Calculated properties

Q: What does PBEsol give for pyrochlore cadmium osmate?
A: The formation energy from the elements is -1.11 eV per atom.

Q: What does PBEsol give for Na$_{4}$O$_{8}$SSe in F222, no. 22 (-3.6% uniaxial strain along [100])?
A: The volume is 13.2 Å3/atom.

Q: What does rSCAN give for S$_{3}$Se$_{3}$Sn$_{2}$Ti in P3m1, no. 156?
A: The effective mass of electrons is 0.84 m_0.

Q: What does PBE+D3 give for lithium fluoride?
A: The calculated band gap is 9.23 eV.
Measurements on it find a band gap of 13.6 eV (direct, at zone centre).

Task: estimate the r2SCAN result for Ba$_{2}$O$_{6}$SnTi in Pmm2, no. 25.
Answer: effective mass of electrons 0.39 m_0

Task: estimate the PBEsol result for CeIrKO$_{4}$ in I4mm, no. 107.
Answer: mass density 7.753 g/cm3, avg. NN distance r$_{NN}$ 2.086 Å, cell length a 3.926 Å, cell parameter along the c axis 12.10 Å and avg. 1NN shell distance (Ce site) 2.098 Å

Q: What does PBE+D3(BJ) give for STaTe in R3m, no. 160?
A: The volume is 21.9 Å3/atom.

Q: What does HSE06 give for GeS$_{3}$SeSn in P3m1, no. 156?
A: The calculated band gap is 0.58 eV.

Q: What does r2SCAN give for stannite-type copper cadmium tin selenide (+0.5% biaxial strain in the (001) plane)?
A: The E$_{strained}$ − E$_{unstrained}$ is 0.191 meV per atom and the avg. in-plane stress (+ = tension) is 0.313 GPa.

Task: estimate the r2SCAN result for Nb$_{3}$W in P4/mmm, no. 123 (-0.8% biaxial strain in the (100) plane).
Answer: calculated band gap 0.00 eV

Task: estimate the HSE06@PBE result for GaAl2PAs2 in P3m1 (+0.5% uniaxial strain along [0001]).
Answer: calculated direct band gap 2.184 eV

Task: estimate the PET-OMAD-S (machine-learned potential) result for As$_{2}$CoFe in Pmn2$_{1}$, no. 31 (+2.4% biaxial strain in the (001) plane, other dimensions held).
Answer: E$_{strained}$ − E$_{unstrained}$ 18.45 meV per atom and avg. in-plane stress (+ = tension) 9.004 GPa

Q: What does LDA give for GaIn$_{4}$Sb$_{5}$ in R3m, no. 160 (at 1.5 GPa)?
A: The calculated band gap is 0.00 eV.
In experiments on Ga0.2In0.8Sb (alloy, F-43m) at ambient pressure, the band gap is 0.23 eV (polycrystal, 300 K, electrical and optical).

Q: What does PBE give for IrNiRuTi in P4mm, no. 99 (on the lattice of TiRuNiAl)?
A: The electronic DOS in a window of about ±0.2 eV centered on the Fermi energy is 0.843 states/eV per atom and the average band velocity magnitude at E$_{F}$ is 2.666 10⁵ m/s.

Q: What does PET-OMAD-S (machine-learned potential) give for GePdPtSi in Pm, no. 6?
A: The volume is 15.3 Å3/atom.

Q: What does PBE give for LiNi in Pm-3m, no. 221 (on the lattice of LiAu)?
A: The avg. NN distance r$_{NN}$ is 2.708 Å and the average of the 8 shortest interatomic distances from the Ni site is 2.708 Å.